First-principles data

r²SCAN+rVV10 gives the etch step (*O)SiF3 + HF(g) + HF(g) → *OH + HF(g) + SiF4(g) (HF breaking the last Si-O back bond, with a second HF as the proton's relay; once the site has reacted with 2 HF) on α-cristobalite SiO2(101) with a surface F concentration of 4.9 × 10¹⁴ atoms/cm² (1.63 nm² cell) a Si-F distance at the transition state (a bond that the reaction forms) of 1.84 Å, a F-H distance at the transition state (a bond that the reaction forms) of 1.13 Å, a O-H distance at the transition state (a bond that the reaction forms) of 1.20 Å, a F-H distance at the transition state (a bond that the reaction breaks, shorter of two) of 1.16 Å, a F-H distance at the transition state (a bond that the reaction breaks, longer of two) of 1.17 Å and a silicon–oxygen separation in the transition state for the bond that breaks of 1.75 Å. r²SCAN+rVV10 predicts that the reaction H(surface) + HBr(g) → Br(surface) + H2(g) on Si(100)-(2×1) passivated with one H per dimer atom, in which 1.7 H/nm² have been swapped for Br (1.18 nm² cell) (remark: this method missed its lab check on metals) has a mean energy of reaction for building up this coverage from zero of -0.92 eV and an average ΔE of reaction over the coverage range from 0.8 per nm² to the present coverage of -0.92 eV. transition-state theory on r²SCAN+rVV10 predicts that the reaction O-H* + SiMe2(tBu)(NMe2) → O-SiMe2(tBu)* + HNMe2 (SiMe2(tBu)(NMe2) = (tert-butyl)(dimethylamino)dimethylsilane) on amorphous HfO2 with 6.7 OH/nm² (1.19 nm² cell, gas at 10 Pa) (remark: this method missed its lab check on sticking probabilities; one patch of a glass that a learned potential made) has an Arrhenius activation energy for reaction from the adsorbed state (250 °C) of 1.38 eV, a log₁₀ of the Arrhenius prefactor for the surface reaction starting from the adsorbed state, in s⁻¹, at 250 °C of 11.0, a log10 of the rate constant from the adsorbed state in s⁻¹ at 250 °C of -2.3, a decadic logarithm of the reverse reaction rate constant, k in s⁻¹, at 250 °C of -4.5 and a decadic logarithm of the reaction probability per incident molecule at 250 °C of -11.2. transition-state theory with Eckart tunneling on PBE0-D3(BJ)//ωB97X-D3(BJ) predicts that the gas-phase protolysis WCl6 + HCOOH → W(HCOO)Cl5 + HCl (remark: the same calculation in ωB97M-V missed its lab check on rates; part of the path wasn't followed, so the barrier may be higher) has a log₁₀ of the rate coefficient in cm³ molecule⁻¹ s⁻¹ at 100 °C in the high-pressure limit of -27.6, a log₁₀ of the rate coefficient in cm³ molecule⁻¹ s⁻¹ at 200 °C in the high-pressure limit of -24.8, a log₁₀ of the rate coefficient in cm³ molecule⁻¹ s⁻¹ at 300 °C in the high-pressure limit of -22.9 and a log₁₀ of the rate coefficient in cm³ molecule⁻¹ s⁻¹ at 400 °C in the high-pressure limit of -21.5. r²SCAN+rVV10 predicts that sphalerite-structure AlN:(Zn,Hf) with 4.17 at.% Zn and 4.17 at.% Hf relative to all cations (stress-free, one quasi-random Al44Zn2Hf2N48 cell) has an effective coordination number around Al of 4.0, an average bond length of Al of 1.893 Å, an effective coordination number around Hf of 4.0, an average bond length of Hf of 2.026 Å, an effective coordination number around Zn of 3.9 and an average bond length of Zn of 2.020 Å. ωB97M-V/SMD//B3LYP-D4 predicts that the aqueous cleavage of the As-O bond of As(OH)2-OAs(OH)2 (a cluster model of the native oxide of a III-V compound of As) by H2O2 (keeping its O-O bond) (3 further explicit waters, etchant at 1 mol/L, direct path with no adduct) (remark: this method missed its lab check; a lower path may exist) has a contribution of the gas-phase electronic energy to Δ‡G at T = 25 °C of 2.5 kJ/mol, a continuum solvation contribution to the Gibbs energy of activation at 25 °C of 41.5 kJ/mol, a vibrational zero-point term in the activation Gibbs energy at T = 25 °C of -6.5 kJ/mol, a thermal enthalpy correction to ΔG‡ (excluding ZPE) at 25 °C of 0.5 kJ/mol and a −TΔS‡ at 25 °C of 50.5 kJ/mol. r²SCAN+rVV10//rev-vdW-DF2 gives the surface reaction (CH3)2NNH2_ads → CH3N(CH2)NH2_ads + H_ads on single-crystal Cu(111) (remark: not checked against measurements) an energy of reaction with all species adsorbed separately of 0.41 eV. transition-state theory on rev-vdW-DF2//r²SCAN+rVV10 predicts that the reaction [C3H7O]* + HfCl4 → Cl* + [C3H7O]HfCl3 at a full inhibitor layer of isopropanol (bound by iPrOH → C3H7O* + ½ H2; 3.8 per nm²) on bare Ru(0001) (1.57 nm² cell, gas at 10 Pa) (remark: not checked against measurements; from a constrained structure, not a true saddle; the top may be a constrained point on the way into the layer; with estimated vibrations) has a log10 of the rate constant from the adsorbed state in s⁻¹ at 250 °C of 5.4.